MACE-MPA-0 (machine-learned potential) predicts that rock-salt HfC (uniaxial [001] strain of -2%) has a strain energy per atom of 8.617 meV/atom and an applied uniaxial stress (σ > 0 for tension) of -11.28 GPa.